First-principles data

## AsP3 [R3], neutral P_{i} center, in the phosphorus-rich limit, using a cell of 36 atoms
r2SCAN meta-GGA results
defect formation enthalpy ΔHf: 2.24 eV

## Zr2Nb2CN3 [R3m], (11-20) surface, 7.9 Å film
HSE06 hybrid DFT results
calculated electronic band gap: 0.00 eV

## Ti2TaC2N [P-3m1]
MACE-MPA-0 (machine-learned potential) results
heat of formation: -1.12 eV per atom

## HoCuS2 [Pnma]
TASK results
remark: not the ground state
total magnetic moment per atom: 1.00 μB per atom

## BaPd5Au7 [Imm2], Pt_{Pd} center (next to 7 Au and 3 Pd), Pt doping level: 20%
r2SCAN meta-GGA results
unit cell dimension a: 5.505 angstrom
lattice parameter b: 9.356 angstrom
length of lattice vector c: 9.351 angstrom
average distance from the dopant site to its 10 nearest neighbors: 2.781 angstrom
volume change per atom: 0.192 %

## Ta3WMo8 [Immm]
r2SCAN meta-GGA results
unit cell dimension a: 4.506 angstrom
lattice parameter b: 9.011 angstrom
length of lattice vector c: 9.591 angstrom
calculated density: 12.74 g cm⁻³
mean nearest-neighbour distance: 2.734 angstrom
shortest nearest-neighbor distance: 2.708 angstrom

## Ag8As [I4/mmm], (100) surface, 13.0 Å film
DFT-LDA results
WF: 4.39 eV

## Li4CuCl5 [R3m], Br substituting for Cl (site 5 of 5), 6.67% Br
DSH results
remark: doubtful: differences from other cells or methods may come from unequal k-meshes, smearings or other settings
calculated maximum gap around the Fermi energy: 6.549 eV
calculated HOMO-LUMO gap: 6.549 eV

## B2NP [P-4m2]
TPSS results
electron band mass: 0.33 m_0

## MoWVSnS8 [Cm]
HSE06+D3(BJ) results
calculated electronic band gap: 0.00 eV

## CdZn3Se2Te2 [R3m], (11-20) surface, 6.3 Å thick film
DFT (PBEsol) results
VBM depth below vacuum: 5.44 eV

## In2SeS [Imm2], nanosheet, 2-layer
PET-OMAD-S+D3(BJ) (machine-learned potential) results
cleavage energy: 0.49 J/m2

## CdZn2SeTe2 [Cm]
HSE06 hybrid DFT results
calculated maximum gap around the Fermi energy: 1.659 eV
calculated HOMO-LUMO gap: 1.659 eV

## MoAs2 [C2/m]
DFT (PBEsol) results
calculated electronic band gap: 0.00 eV
experiment: band gap 0 eV (a metal, no gap)

## TiNi2Al [P63/mmc], Zn_{Al} center, 1/8 substitution
vdW-DF3-opt2 results
substitution energy: 0.96 eV

## KAuTe2 [P4/mbm], (100) surface, 8.0 Å film
DFT-LDA results
remark: doubtful: it includes the strain energy of another functional's geometry
surface energy σ: 0.21 J/m2